r2SCAN + T-matrix and Boltzmann transport gives Ta incorporated on the C sublattice in 3C-silicon carbide in F-43m (q = +3, Ta relaxed off-site to a vacancy–interstitial-like geometry, no electron–phonon scattering, defect density 1e20 cm⁻³) (remark: this method missed its lab check on dopants that give free carriers; the defect's scattering is probably a little low) a mean phonon scattering rate at 2 THz due solely to defect-induced IFC changes of 0.65 ns⁻¹, a mean phonon scattering rate at 3 THz due solely to defect-induced IFC changes of 4.1 ns⁻¹, a mean phonon scattering rate at 4 THz due solely to defect-induced IFC changes of 19 ns⁻¹, a mean phonon scattering rate at 6 THz due solely to defect-induced IFC changes of 320 ns⁻¹, a mean phonon scattering rate at 8 THz due solely to defect-induced IFC changes of 210 ns⁻¹ and a mean phonon scattering rate at 12 THz due solely to defect-induced IFC changes of 220 ns⁻¹.